Calculated properties

1. low-density amorphous InGaZnO4 (5.24 g/cm³), In atom (bonded to 5 O and 1 H; to 5 O without the defect; 1.94 Å from the defect) at an O vacancy holding one H (charge +1; as H on metal; the missing O was bonded to 2 In and 1 Zn; nearest metals In at 2.0 Å, In at 2.1 Å, Zn at 2.2 Å, Zn at 3.1 Å and Ga at 3.2 Å): DFT-r2SCAN (remark: not checked against measurements; a learned potential made the glass; without the cell's charged background, about 0.2 eV higher per unit of positive charge; with the core hole its sign may differ) initial-state chemical shift of the In 1s binding energy from its mean in the defect-free film 0.30 eV, initial-state indium 1s core-electron binding energy minus that of the same atom without the defect 0.54 eV
2. amorphous mixed oxide of indium, gallium and zinc in the atomic proportions 3:1:1, O atom (neighbours Ga at 1.83 Å (which has 4 O), Zn at 1.86 Å (4 O), In at 2.04 Å (5 O); 3.11 Å from the defect) at an O vacancy (charge 0; the missing O was bonded to 1 In and 3 Zn; nearest metals In at 1.2 Å, Zn at 2.0 Å, Zn at 2.4 Å, Zn at 2.8 Å and Zn at 3.3 Å), broadening of 1 eV, energy axis shifted so the ZnO peak matches experiment: r²SCAN with half a core hole (remark: not checked against measurements; a learned potential made the glass) cross-section at the top of the only O K-edge NEXAFS peak 1.28 Mb
3. C6* (chain) → 2 CCC* on Mo(321), chain-C6: a chain of bare carbon atoms: RPBE//rev-vdW-DF2 forward activation barrier from the adsorbed reactant 0.93 eV
4. gaseous c-C6H12, name: cyclohexane: binary-encounter-Bethe (BEB) theory on Hartree-Fock orbitals with an ωB97M-V threshold (remark: not checked against measurements) total cross section for ionization by electron impact at 100 eV 15.2 Å², total cross section for ionization by electron impact at 200 eV 12.0 Å², total cross section for ionization by electron impact at 500 eV 7.01 Å², total cross section for ionization by electron impact at 1000 eV 4.24 Å²